At the r2SCAN level, KAlBi in C2/c shows a density of 4.34 g/cm³, an energy above competing phases of 72 meV/atom, a cohesive energy of 2.53 eV/atom and a states at Fermi level of 0.17 per eV per atom. According to r2SCAN, Pd3Ge2O5 in P2/c has a density of 8.12 g/cm³, an energy above competing phases of 81 meV/atom, a cohesive energy of 4.55 eV/atom and a states at Fermi level of 0.33 per eV per atom. According to r2SCAN, Ti3Ta3Mn6Ge2Si4 in P-62m has a density of 8.06 g/cm³, an energy above competing phases of 60 meV/atom, a cohesive energy of 5.19 eV/atom and a states at Fermi level of 0.40 per eV per atom. According to r2SCAN, Li4Mg2ZnNb2S9 in C2/m has a density of 3.31 g/cm³ and a cohesive energy of 4.09 eV/atom. At the r2SCAN level, ScAl3C3 in Pbca shows a density of 3.33 g/cm³, an energy above competing phases of -84 meV/atom and a cohesive energy of 5.88 eV/atom. At the r2SCAN level, AcMnN2 in P1 shows a density of 8.06 g/cm³, an energy above competing phases of -43 meV/atom and a cohesive energy of 5.13 eV/atom. At the r2SCAN level, Ag2AlBO4 in Pc shows a density of 6.02 g/cm³, an energy above competing phases of 76 meV/atom and a cohesive energy of 5.22 eV/atom. At the r2SCAN+rVV10 level, Cu2Zn3S4 in Cmm2 shows a density of 4.57 g/cm³, an energy above competing phases of 133 meV/atom and a cohesive energy of 3.44 eV/atom. According to r2SCAN, rocksalt scandium monoarsenide has a density of 4.85 g/cm³, an energy above competing phases of -408 meV/atom, a cohesive energy of 5.03 eV/atom and a states at Fermi level of 0.11 per eV per atom. In the lab, it shows a cohesive energy of 227 kcal/mol (six-coordinate structure). According to PBEsol, BaCoPd4 in P-6m2 has a density of 9.48 g/cm³, an energy above competing phases of 162 meV/atom and a states at Fermi level of 1.14 per eV per atom. According to r2SCAN, CuSc3O5 in P63/mmc has a density of 4.65 g/cm³, an energy above competing phases of 336 meV/atom and a cohesive energy of 6.32 eV/atom. According to r2SCAN, SrLa2NiTe5 in P4/nmm has a density of 6.28 g/cm³, an energy above competing phases of 122 meV/atom, a cohesive energy of 4.27 eV/atom and a states at Fermi level of 0.21 per eV per atom. At the r2SCAN level, strontia in P63/mmc shows a density of 5.09 g/cm³, an energy above competing phases of 91 meV/atom and a cohesive energy of 5.20 eV/atom. In experiments on SrO (Fm-3m), the cohesive energy is 1002 kJ/mol, or 5.193 eV per atom (atomization energy of the solid, per formula unit). In experiments on SrO (rock salt, Fm-3m), the density is 4.99 g/cm³ (300 K, X-ray density). According to r2SCAN+rVV10, SnGeO in Cmcm has a density of 6.10 g/cm³, an energy above competing phases of 64 meV/atom and a states at Fermi level of 0.06 per eV per atom. According to r2SCAN+rVV10, SnWSe5 in P1 has a density of 6.66 g/cm³, an energy above competing phases of 28 meV/atom, a cohesive energy of 4.05 eV/atom and a states at Fermi level of 0.03 per eV per atom. At the r2SCAN level, ScGa3N4 in Pmn21 (treated as non-magnetic) shows a density of 5.59 g/cm³ and a cohesive energy of 4.92 eV/atom.